Computed values

r2SCAN+U run on LuFe₄Cm₃O₁₂ (Pm) finished: nearest-neighbour bond length d(Fe–O) = 1.99 Å, nearest-neighbour bond length d(Lu–O) = 2.20 Å, minimum Cm–O interatomic distance = 2.31 Å
r²SCAN run on In5Ge (Cmmm) finished: density of states at the Fermi level = 0.44 per eV per atom
r2SCAN+U run on Ra2TiTaO6 (I4/mmm) finished: E above hull = 0.0 meV atom⁻¹, crystallographic density Dx = 9.11 g/cm^3, formation energy per atom including spin-orbit coupling = -3.286 eV per atom
r²SCAN run on ZrMoP (P-62m) finished: interband ε2 at 0.5 eV = 33, interband ε2 at 0.75 eV = 29, interband ε2 at 1 eV = 20, interband ε2 at 1.25 eV = 16, interband ε2 at 1.5 eV = 17, interband ε2 at 2 eV = 26
r²SCAN run on VMoRhIr (Pmmm) finished: mean Bader basin volume V_Bader of V = 9.3 Å^3, mean Bader basin volume V_Bader of Mo = 13.4 Å^3, mean Bader basin volume V_Bader of Rh = 15.5 Å^3, mean Bader basin volume V_Bader of Ir = 18.0 Å^3
r²SCAN run on SnPt₆Pd (P4/mmm) finished: interband ε2 at 0.5 eV = 118, interband ε2 at 0.75 eV = 72, interband ε2 at 1 eV = 40, interband ε2 at 1.25 eV = 30, interband ε2 at 1.5 eV = 22, interband ε2 at 2 eV = 24
r2SCAN shifted to the HSE06 gap run on zirconia (P4/nbm) finished: ordinary-ray index of refraction at a wavelength of 589 nm = 2.20, index of refraction along c at a wavelength of 589 nm = 2.24 [measured: ZrO2 (phase not stated): refractive index = 2.13, refractive index = 2.19 (average index)]
r²SCAN run on Mg2IrPt (Fm-3m) finished: Bader partial charge averaged over Mg sites = 1.62 e, Bader partial charge averaged over Ir sites = -1.62 e, Bader partial charge averaged over Pt sites = -1.62 e
r²SCAN run on In₅ZrSc₆ (Immm) finished: V/N = 23 Å³ per atom
r²SCAN run on LaVO4 (I41/a) finished: 5d orbital population per La atom (occupied states) = 1.0, centroid of the occupied La 5d PDOS (E_VBM = 0) = -2.76 eV, 4f orbital population per La atom (occupied states) = 0.2, centroid of the occupied La 4f PDOS (E_VBM = 0) = -1.82 eV, 3d orbital population per V atom (occupied states) = 2.9, centroid of the occupied V 3d PDOS (E_VBM = 0) = -3.08 eV
r²SCAN run on Sc3CoC4 (Immm) finished: elastic tensor component C11 = 320 GPa, elastic tensor component C12 = 114 GPa, elastic tensor component C13 = 102 GPa, elastic tensor component C22 = 372 GPa, elastic tensor component C23 = 76.8 GPa, elastic tensor component C33 = 366 GPa
r²SCAN run on Sn₄Zn₃AgBa₂ (P4̄m2) finished: nearest-neighbour bond length d(Zn–Sn) = 2.68 Å, nearest-neighbour bond length d(Ag–Sn) = 2.80 Å, nearest-neighbour bond length d(Ba–Sn) = 3.62 Å